First-principles data

At the DFT (r2SCAN) level, W_Si at the Si core of the 90° Shockley partial dislocation in SiC (F-43m) (Burgers vector 1/6⟨112⟩, line along ⟨110⟩, glide plane (111), core structure: glide set, with the double-period reconstruction, one defect per 12.3 Å of line) (remark: this method missed its lab check in Si) shows a binding energy to the dislocation in charge state +1 (positive = attractive) of 1.07 eV, a binding energy to the dislocation in charge state +2 (positive = attractive) of 0.74 eV and a binding energy to the dislocation in charge state 0 (positive = attractive) of 1.24 eV.